First-principles data

At the HSE06 level, a vacancy on the Si site near the interface of HfO2/SiO2 on Si0.75Ge0.25(001) pseudomorphic to Si (4.5 Å into the Si0.75Ge0.25 from interface 4, the lower (001) face of Si0.75Ge0.25 against SiO2, at a site bonded to 1 Ge + 3 Si) (remark: one site in one model; this method missed its lab check) shows an isotropic 29Si hyperfine splitting constant of the atom bearing the most spin density, in the +1 charge state of -290.5 MHz. At the HSE06 level, O on N's site near the interface of SiO2 on Si3N4 (0.5 Å into the amorphous Si3N4 from interface 2, at a site bonded to 3 Si) (remark: one site in one model; this method missed its lab check) shows an isotropic 29Si hyperfine splitting constant of the atom bearing the most spin density, in the 0 charge state of -774.5 MHz.